First-principles data

Formula  Symmetry  Case  Theory  Remark  Result
periodic bulk crystal of CaF$_2$  Fm-3m  etch reaction CaF2(s) + 2 HNMe2(g) → Ca(NMe2)2(g) + 2 HF(g)  rev-vdW-DF2//r2SCAN+rVV10  only r2SCAN+rVV10 has a lab check's verdict  net reaction energy per atom removed 7.40 eV
B substituting for Si at the Σ3 (112)[1-10] symmetric tilt grain boundary in diamond-cubic Si  -  most stable site, charge 0, one solute atom per 1.45 nm²  r2SCAN  a carrier is delocalized, so it depends on the cell's size  distance from the B solute to the nearest Si atom 2.01 Å; net atomic charge of the B solute (Bader) -1.86 e; Voronoi atomic volume of segregated B 13.9 Å^3
gaseous SiFClBr  -  name: bromochlorofluorosilyl radical  binary-encounter-Bethe (BEB) theory on G0W0 levels//ωB97X-D3(BJ)  not checked against measurements  Maxwellian-averaged ionization rate coefficient at an electron temperature of 2 eV 2.4e-16 m³/s; Maxwellian-averaged ionization rate coefficient at an electron temperature of 3 eV 2.1e-15 m³/s; Maxwellian-averaged ionization rate coefficient at an electron temperature of 5 eV 1.5e-14 m³/s; Maxwellian-averaged ionization rate coefficient at an electron temperature of 10 eV 7.7e-14 m³/s
perovskite BaZrO$_3$ with 1 Zn and 2 Ta both substituting for Zr per 8 formula units  -  zero-stress geometry in P4/mmm, lowest-energy atomic arrangement found, axes chosen so that a$_{pc}$ ≤ b$_{pc}$ ≤ c$_{pc}$  PBEsol on r2SCAN+rVV10 geometries  not checked against measurements; its symmetry isn't settled  average Born effective charge of O along the a axis -2.91 e; ⟨Z*$_{bb}$⟩ of O -2.90 e; mean Z*$_{cc}$(O) -2.90 e
Si vacancy with 4 N in place of 4 C beside it near the interface of nitrided SiO2 on the polar faces of 4H-SiC  -  3.2 Å from interface 1 into the 4H-SiC, Si-face (0001) 4H-SiC in contact with nitrided SiO$_2$  HSE06  one site in one model  net spin polarization N↑ − N↓ in charge state 0 0.00 μ_B
HfN  No. 225  free-standing wire, 1.28 nm across and running along [110],, 36-atom Hf$_{18}$N$_{18}$ repeat unit, competing spin configuration, largest moment 0.26 μB, sum of moments 0.33 μB  RPBE on rescaled r2SCAN geometries  -  energy per 36-atom cell relative to the spin state with moments of up to 0.38 μB summing to 0.35 μB 0.070 eV
Co  No. 225  pair of substitutional manganese (replacing cobalt) and interstitial carbon atoms, 108-site supercell, pair separation 3.06 Å, 3 common host neighbors, C coordinated by 6 Co  PBEsol on rescaled r2SCAN geometries  not checked against measurements  pair binding energy (positive when binding is favorable) 0.048 eV
amorphous 1:4:1 indium-gallium-zinc oxide  -  Zn atom (bonded to 5 O; 2.75 Å from the defect) at an O vacancy holding one H (charge -1; as H on metal; the missing O was bonded to 1 In, 2 Ga and 1 Zn; nearest metals Zn at 2.1 Å, In at 2.2 Å, Ga at 2.2 Å, Ga at 2.8 Å and Zn at 3.1 Å)  HSE06 on r2SCAN geometries  such values missed their lab check; a learned potential made the glass; it may ionize in a larger cell; metals trap two of the electrons, and in HSE06 such forms are almost never as stable as charge +1  ⁶⁷Zn quadrupole coupling constant (C_Q) -13.9 MHz
bare β-Si$_3$N$_4$ (0001) surface  -  F atom (in F4Mo; bonded to Mo, and to Si of the surface) of reacted MoF6 (split into F3Mo (on N) and 3 × F (on Si)), surface coverage 0.67 nm⁻²  r2SCAN ΔSCF on r2SCAN+rVV10 geometries  its lab check passed, but had no case like this; the surface is metastable, as it has a lower form; other products may be lower  F 1s BE (vs. E$_{vac}$ of the adsorbate-free surface, one-point calibration to experiment) 692.65 eV
Sb-substituted Si dangling-bond site (two Si and one O back-bonds) near the HfO$_2$/Si(001) interface  -  0.6 Å into the silicon from its lower (001) interface with HfO$_2$ (interface 2)  r2SCAN  one site in one model; shallow levels aren't counted  stable charge q for E$_V$ ≤ E$_F$ ≤ E$_C$ of Si 0.00 e
ligand redistribution AlH(CH$_3$)$_2$(g) + SiH$_4$(g) → AlH$_2$(CH$_3$)(g) + SiH$_3$CH$_3$(g)  -  -  transition-state theory with Eckart tunneling on ωB97M-V//ωB97X-D3(BJ)  not checked against measurements  log10 of the per-collision reaction probability at 100 °C in the high-pressure limit -18.2; log10 of the per-collision reaction probability at 200 °C in the high-pressure limit -15.3; log10 of the per-collision reaction probability at 300 °C in the high-pressure limit -13.4; log10 of the per-collision reaction probability at 400 °C in the high-pressure limit -12.1
amorphous Ga-Zn mixed oxide with a molar Ga-to-Zn ratio of 1:5  -  Zn atom (bonded to 4 O; 3.93 Å from the defect) at interstitial H (charge -1; as a hydroxyl; nearest metals Zn at 2.5 Å, Zn at 2.5 Å, Zn at 2.6 Å, Zn at 2.6 Å and Zn at 2.9 Å)  HSE06 on r2SCAN geometries  such values missed their lab check; a learned potential made the glass; it may ionize in a larger cell; metals trap two of the electrons, and in HSE06 such forms are almost never as stable as charge +1; includes a lasting rearrangement of the glass  ⁶⁷Zn quadrupole coupling constant (C_Q) -15.4 MHz